| Crystal | Space group | Case | Functional | Remark | E<sub>surf</sub> [J m⁻²] |
|---|---|---|---|---|---|
| RbGaSe2 | C2/c | (100) surface | r2SCAN+rVV10 | - | 0.30 |
| Ba<sub>5</sub>Sn<sub>2</sub>O<sub>9</sub> (001) | I4/mmm, No. 139 | - | r2SCAN | - | 0.54 |
| BaCeO3 | Pnma | (121) surface | r2SCAN | - | 0.89 |
| Mg<sub>2</sub>PtGa (100) | F-43m, No. 216 | - | r2SCAN | - | 0.71 |
| ScGe<sub>4</sub>Te<sub>2</sub> (0001) | R-3m, No. 166 | - | r2SCAN | - | 0.37 |
| Sr<sub>3</sub>CuZn<sub>2</sub>Si<sub>3</sub> (001) | Cmcm, No. 63 | - | LDA | - | 1.14 |
| Pd<sub>8</sub>Au<sub>7</sub>In<sub>3</sub> (221) | Cmmm, No. 65 | - | r2SCAN+rVV10 | - | 1.60 |
| Zr<sub>2</sub>CuAu<sub>3</sub>In<sub>2</sub> (201) | P-4m2, No. 115 | - | r2SCAN | - | 1.18 |
| ScAuGe (331) | F-43m, No. 216 | - | r2SCAN | may be polar | 1.48 |
| Ca3B2N4 | Pm-3m | (211) surface | r2SCAN+rVV10 | - | 1.94 |
| NdAlO3 | Imma | (100) surface | r2SCAN | - | 1.79 |
| Zr<sub>8</sub>Ru<sub>2</sub>N<sub>5</sub> (01-11) | P-3m1, No. 164 | - | r2SCAN | - | 1.66 |